DFT results

Compound & Case & Theory & Remark & Reaction energy ΔE for taking up the ligand [eV] \\
\hline
MgCl2 (10-14) surface & reaction Mg(tfac)* + Cl* + Htfac(g) → Mg(tfac)2* + HCl(g) (tfac = trifluoroacetylacetonate) at a top Mg atom (originally bonded to 5 Cl), 1.56 nm² cell & rev-vdW-DF2//r2SCAN+rVV10 & not checked against measurements & -0.13 \\
fivefold site of ScF3(100) & reaction Sc(NMe2)2* + F* + Ga(NMe2)3(g) → Sc(NMe2)3* + GaF(NMe2)2(g) at a top Sc atom (originally bonded to 5 F), 1.62 nm² cell & r2SCAN+rVV10 & not checked against measurements; a state may be metastable; includes a rearrangement of the surface & 0.87 \\
α-AlF3(01-12) at its sixfold site & reaction Al* + F* + CH3COOH(g) → Al(CH3COO)* + HF(g) at a top Al atom (originally bonded to 6 F), 1.92 nm² cell & rev-vdW-DF2//r2SCAN+rVV10 & not checked against measurements & -1.12 \\
m-ZrO2(-111) fluorinated to 18.0 F per nm² & reaction Zr* + F* + CF3COOH(g) → Zr(CF3COO)* + HF(g) at a top Zr atom (originally bonded to 6 F; already out on the surface, 6.4 Å from its lattice site), in a rebuilt form of the surface, 1.33 nm² cell & ωB97M-V//r2SCAN+rVV10 & not checked against measurements; a state may be metastable; the surface has many rebuilt forms, and lower ones may exist; the surface is metastable, as it has a lower form & -0.41 \\
fivefold site of FeF3(01-12) & reaction Fe* + F* + CH4(g) → Fe(CH3)* + HF(g) at a top Fe atom (originally bonded to 5 F), 1.33 nm² cell & r2SCAN+rVV10 & not checked against measurements; its electronic state is in doubt & 1.48 \\
SnF4(001) & reaction Sn(CF3COO)2* + F* + CF3COOH(g) → Sn(CF3COO)3* + HF(g) at a top Sn atom (originally bonded to 6 F), 1.65 nm² cell & r2SCAN+rVV10 & not checked against measurements; a state may be metastable & 0.20 \\
adsorbate-free Cu2O(111) & reaction CuCl(py)* + pyridine(g) → CuCl(py)2* (py = pyridine) at a top Cu atom (originally bonded to 1 O), 1.24 nm² cell & RPBE//r2SCAN+rVV10 & not checked against measurements; another spin state is close in energy; crowded by its periodic images; its electronic state is in doubt & 0.13 \\
fivefold site of GaF3(01-12) & reaction Ga* + F* + SiH4(g) → GaH* + SiH3F(g) at a top Ga atom (originally bonded to 5 F), 2.01 nm² cell & ωB97M-V//r2SCAN+rVV10 & not checked against measurements; a state may be metastable & 0.19 \\
beta-ZrF4 (-111) & reaction ZrI3* + F* + HI(g) → ZrI4* + HF(g) at a top Zr atom (originally bonded to 6 F), 1.80 nm² cell & rev-vdW-DF2//r2SCAN+rVV10 & not checked against measurements & 1.01 \\
surface-fluorinated bixbyite In2O3(111) (F coverage: 3.4 atoms/nm²) & reaction In* + F* + CH3COOH(g) → In(CH3COO)* + HF(g) at a top In atom (originally bonded to 3 O and 3 F), 1.78 nm² cell & r2SCAN+rVV10 & not checked against measurements; a state may be metastable & -0.18 \\
YF3(010) with one added YF3 unit & reaction Y(CH3)* + F* + CH4(g) → Y(CH3)2* + HF(g) at the added Y atom (originally bonded to 6 F), 1.66 nm² cell & HSE06-D3(BJ)//r2SCAN+rVV10 & not checked against measurements & 2.90 \\
GaN(0001), with three F for every four top Ga atoms & reaction GaBr* + F* + SiBr4(g) → GaBr2* + SiFBr3(g) at a top Ga atom (originally bonded to 3 N and 3 F), 1.40 nm² cell & r2SCAN+rVV10 & not checked against measurements; a state may be metastable; the polar slab has an unscreened field & -1.11 \\
CdF2 (111) surface & reaction Cd(Me2amd)* + F* + H(Me2amd)(g) → Cd(Me2amd)2* + HF(g) (Me2amd = N,N'-dimethylacetamidinate) at a top Cd atom (originally bonded to 7 F), 1.50 nm² cell & HSE06-D3(BJ)//r2SCAN+rVV10 & not checked against measurements; a state may be metastable & 0.07 \\
bare β-Ga2O3(010) & reaction Ga(OiPr)2* + iPrOH(g) → Ga(OiPr)3* + H* (on O) at a top Ga atom (originally bonded to 3 O), 1.37 nm² cell & r2SCAN+rVV10 & not checked against measurements; a state may be metastable; the surface is metastable, as it has a lower form & -1.37 \\
fluorinated MgO(111), with 13.1 F per nm² & reaction Mg* + F* + SiCl4(g) → MgCl* + SiFCl3(g) at a top Mg atom (originally bonded to 3 O and 3 F), 1.22 nm² cell & ωB97M-V//r2SCAN+rVV10 & not checked against measurements & 0.14 \\
NiF2 (110) surface & reaction Ni(HCOO)* + F* + HCOOH(g) → Ni(HCOO)2* + HF(g) at a top Ni atom (originally bonded to 5 F), 1.20 nm² cell & RPBE//r2SCAN+rVV10 & not checked against measurements & 0.25 \\
bare bixbyite Y2O3(111) surface & reaction YCl3* + TMEDA(g) → YCl3(TMEDA)* (TMEDA = tetramethylethylenediamine) at a top Y atom (originally bonded to 5 O), 1.94 nm² cell & r2SCAN+rVV10 & not checked against measurements; a state may be metastable & -0.77 \\
clean (101) surface of anatase TiO2 & reaction Ti(CH3COO)* + CH3COOH(g) → Ti(CH3COO)2* + H* (on O) at a top Ti atom (originally bonded to 5 O), 1.55 nm² cell & rev-vdW-DF2//r2SCAN+rVV10 & not checked against measurements; a state may be metastable & -0.88 \\
ZnF2 (110) surface & reaction Zn(CH3COO)* + F* + CH3COOH(g) → Zn(CH3COO)2* + HF(g) at a top Zn atom (originally bonded to 5 F), 1.65 nm² cell & ωB97M-V//r2SCAN+rVV10 & not checked against measurements; a state may be metastable & -0.32 \\
LaF3 (0001) surface & reaction La(OiPr)2* + F* + iPrOH(g) → La(OiPr)3* + HF(g) at a top La atom (originally bonded to 9 F), 1.33 nm² cell & ωB97M-V//r2SCAN+rVV10 & not checked against measurements & 0.38 \\